Calculations on Sc2InGaN4 (Fmmm) with PET-OMAD-S (machine-learned potential) yield a formation enthalpy of -0.99 eV atom⁻¹.
Calculations on Sc2O2Se (No. 139) with LDA yield a formation enthalpy of -3.20 eV atom⁻¹.
With PBEsol, we obtain for Fe5Co4Mn (No. 123) a formation enthalpy of 0.01 eV atom⁻¹.
Calculations on SiPS3 (No. 7) with r2SCAN (remark: doubtful: it includes the strain energy of another functional's geometry) yield a formation enthalpy of -0.21 eV atom⁻¹.